First-principles data

An O atom (bonded to 1 In and 2 Ga; to 2 Ga and 1 Zn without the defect; 3.88 Å from the defect) at an O vacancy holding one H (charge -1; as H on metal; the missing O was bonded to 1 In, 1 Ga and 1 Zn; nearest metals Zn at 1.8 Å, In at 2.3 Å, Ga at 2.8 Å, Zn at 3.2 Å and Ga at 3.5 Å) in amorphous In-Ga-Zn-O (In:Ga:Zn = 1:3:2) was studied in DFT-r2SCAN (remark: such values missed their lab check; a learned potential made the glass; metals trap two of the electrons, and in HSE06 such forms are almost never as stable as charge +1; includes a lasting rearrangement of the glass), where its oxygen-17 quadrupolar coupling C_Q equals 4.47 MHz and its quadrupolar asymmetry equals 0.85. An O atom (bonded to 2 In and 3 Zn; 2.93 Å from the defect) at an O vacancy holding two H (charge +2; as one H on metal and a hydroxyl; the missing O was bonded to 3 In and 1 Zn; nearest metals In at 2.0 Å, In at 2.5 Å, In at 2.6 Å, Zn at 2.6 Å and In at 3.6 Å) in amorphous In-Ga-Zn-O (In:Ga:Zn = 5:1:3) was studied in LAK on r2SCAN geometries (remark: such values missed their lab check; a learned potential made the glass), where its oxygen-17 quadrupolar coupling C_Q equals -1.27 MHz. An O atom (bonded to 3 Ga; 2.55 Å from the defect) at interstitial H (charge -1; as H on metal; nearest metals In at 1.8 Å, Ga at 2.1 Å, Ga at 2.6 Å, Ga at 2.8 Å and Ga at 2.8 Å) in amorphous InGaZnO4 (cooled at 3 K/ps) was studied in HSE06 on r2SCAN geometries (remark: such values missed their lab check; a learned potential made the glass; usually not the lowest form at this charge; includes a lasting rearrangement of the glass), where its oxygen-17 quadrupolar coupling C_Q equals 5.72 MHz. Within r2SCAN with semicore states, an O atom (bonded to 4 Zn at 1.96 to 2.10 Å) in amorphous Ga-Zn-O with Ga:Zn = 1:5 (undefected host, quenched structure no. 2) (remark: such values missed their lab check; a learned potential made the glass) is found to have an oxygen-17 quadrupolar coupling C_Q of 5.16 MHz. Within HSE06 on r2SCAN geometries, an O atom (bonded to 1 Ga and 3 Zn; 3.00 Å from the defect) at an O vacancy holding one H (charge -1; as H on metal; the missing O was bonded to 2 Ga and 2 Zn; nearest metals Ga at 1.3 Å, Zn at 1.8 Å, Zn at 2.1 Å, Zn at 3.2 Å and Zn at 3.4 Å) in amorphous Ga-Zn-O with Ga:Zn = 1:1 (remark: such values missed their lab check; a learned potential made the glass; metals trap two of the electrons, and in HSE06 such forms are almost never as stable as charge +1) is found to have an oxygen-17 quadrupolar coupling C_Q of 3.83 MHz. An O atom (bonded to 2 In, 1 Ga and 1 Zn; 2.96 Å from the defect) at interstitial H (charge -1; as a hydroxyl; nearest metals Ga at 2.3 Å, In at 2.4 Å, Ga at 2.6 Å, Zn at 2.6 Å and In at 2.6 Å) in amorphous In-Ga-Zn-O (In:Ga:Zn = 1:2:1) was studied in DFT-r2SCAN (remark: such values missed their lab check; a learned potential made the glass; metals trap two of the electrons, and in HSE06 such forms are almost never as stable as charge +1; includes a lasting rearrangement of the glass), where its oxygen-17 quadrupolar coupling C_Q equals 2.35 MHz and its quadrupolar asymmetry equals 0.66. An O atom (bonded to 1 In and 2 Ga; 2.86 Å from the defect) at an O vacancy holding one H (charge +1; as H on metal; the missing O was bonded to 1 Ga and 2 Zn; nearest metals Ga at 1.9 Å, Zn at 2.0 Å, Zn at 2.8 Å, Zn at 3.0 Å and Zn at 3.3 Å) in amorphous In-Ga-Zn oxide (In:Ga:Zn = 2:1:1) was studied in DFT-r2SCAN (remark: such values missed their lab check; a learned potential made the glass), where its oxygen-17 quadrupolar coupling C_Q equals 5.49 MHz and its quadrupolar asymmetry equals 0.17. An O atom (bonded to 4 Zn; 2.67 Å from the defect) at an O vacancy (charge +2; the missing O was bonded to 1 Ga and 3 Zn; nearest metals Zn at 1.8 Å, Zn at 2.3 Å, Zn at 2.3 Å, Ga at 2.3 Å and Ga at 3.2 Å) in amorphous In-Ga-Zn-O (In:Ga:Zn = 1:1:4) was studied in DFT-r2SCAN (remark: such values missed their lab check; a learned potential made the glass; includes a lasting rearrangement of the glass), where its oxygen-17 quadrupolar coupling C_Q equals -2.72 MHz and its quadrupolar asymmetry equals 0.27. Within DFT-r2SCAN, an O atom (bonded to 2 In and 2 Ga at 1.88 to 2.36 Å) in amorphous In-Ga-Zn-O (In:Ga:Zn = 2:2:1) (undefected host, quenched structure no. 6) (remark: such values missed their lab check; a learned potential made the glass) is found to have an oxygen-17 quadrupolar coupling C_Q of -4.00 MHz and a quadrupolar asymmetry of 0.68. An O atom (bonded to 1 In and 3 Zn; 3.15 Å from the defect) at interstitial H (charge -1; as H on metal; nearest metals Zn at 1.6 Å, Zn at 1.7 Å, Zn at 2.4 Å, Zn at 2.6 Å and Zn at 3.1 Å) in amorphous In-Zn-O with In:Zn = 1:5 was studied in HSE06 on r2SCAN geometries (remark: such values missed their lab check; a learned potential made the glass; usually not the lowest form at this charge), where its oxygen-17 quadrupolar coupling C_Q equals 2.34 MHz. An O atom (bonded to 2 Ga and 1 Zn; 3.50 Å from the defect) at an O vacancy (charge 0; the missing O was bonded to 2 Ga and 1 Zn; nearest metals Ga at 1.6 Å, Ga at 1.8 Å, Zn at 2.5 Å, Ga at 3.0 Å and Ga at 3.3 Å) in amorphous Ga-Zn oxide (Ga:Zn = 5:1) was studied in DFT-r2SCAN (remark: such values missed their lab check; a learned potential made the glass), where its oxygen-17 quadrupolar coupling C_Q equals 5.25 MHz and its quadrupolar asymmetry equals 0.39. Within DFT-r2SCAN, an O atom (bonded to 3 In and 1 Zn; 2.84 Å from the defect) at interstitial H (charge -1; as H on metal; nearest metals In at 1.8 Å, In at 2.0 Å, In at 3.0 Å, Ga at 3.0 Å and Zn at 3.2 Å) in amorphous In-Ga-Zn-O (In:Ga:Zn = 2:1:2) (remark: such values missed their lab check; a learned potential made the glass; usually not the lowest form at this charge) is found to have an oxygen-17 quadrupolar coupling C_Q of 2.40 MHz and a quadrupolar asymmetry of 0.10. An O atom (neighbours In at 2.09 Å (which has 4 O), In at 2.18 Å (5 O), In at 2.21 Å (6 O), In at 2.26 Å (5 O); 2.44 Å from the defect) at an O vacancy holding one H (charge +1; as H on metal; the missing O was bonded to 4 In; nearest metals In at 2.1 Å, In at 2.2 Å, In at 2.6 Å, In at 3.0 Å and In at 3.5 Å) in amorphous In-Zn-O with In:Zn = 2:1 was studied in LAK on r2SCAN geometries (remark: such values missed their lab check; a learned potential made the glass), where its oxygen-17 quadrupolar coupling C_Q equals -2.13 MHz and its quadrupolar asymmetry equals 0.71. Within LAK on r2SCAN geometries, an O atom (bonded to 4 In at 2.18 to 2.35 Å) in amorphous In2O3 (defect-free, quenched sample 2) (remark: such values missed their lab check; a learned potential made the glass; the sign means little, as η is near 1) is found to have an oxygen-17 quadrupolar coupling C_Q of 2.47 MHz. An O atom (bonded to 2 In and 2 Zn; to 1 In and 2 Zn without the defect; 2.96 Å from the defect) at an O vacancy holding two H (charge 0; as two H on metals; the missing O was bonded to 2 In and 1 Ga; nearest metals Ga at 1.8 Å, In at 2.1 Å, Zn at 3.0 Å, In at 3.2 Å and Zn at 3.4 Å) in amorphous In-Ga-Zn-O (In:Ga:Zn = 5:1:6) was studied in HSE06 on r2SCAN geometries (remark: such values missed their lab check; a learned potential made the glass; includes a lasting rearrangement of the glass), where its oxygen-17 quadrupolar coupling C_Q equals -2.91 MHz. An O atom (bonded to 2 In, 1 Ga and 1 Zn; 2.77 Å from the defect) at interstitial H (charge -1; as a hydroxyl; nearest metals In at 2.5 Å, In at 2.6 Å, Zn at 2.6 Å, Zn at 2.8 Å and In at 2.9 Å) in amorphous In-Ga-Zn-O (In:Ga:Zn = 1:1:2) was studied in HSE06 on r2SCAN geometries (remark: such values missed their lab check; a learned potential made the glass; metals trap two of the electrons, and in HSE06 such forms are almost never as stable as charge +1; the sign means little, as η is near 1), where its oxygen-17 quadrupolar coupling C_Q equals 2.90 MHz.